Computed values

According to TASK, O_i near the SiO2/Si(001) interface in model 3 (d = 2.4 Å from interface 1 into a-SiO2, bonding: 2 Si (q = 0), 2 Si (q = -2)) (remark: one site in one model; shallow levels aren't counted; the defect moves or rebonds away from this site; its depth differs with its charge) has an energetically favored charge state with EF at the VBM of silicon of -1 e and an equilibrium defect charge for the Fermi level at EC of Si of -2 e. According to r2SCAN+rVV10, the etch step (*Sb)2(*SbBr)GaBr → the surface without it + GaBr(g) (GaBr leaving; once the site has reacted with 1 Br2) on pristine GaSb(110) surface (in-plane supercell area: 1.58 nm2) has a ZPE correction to the reaction energy with products fully separated of -0.04 eV.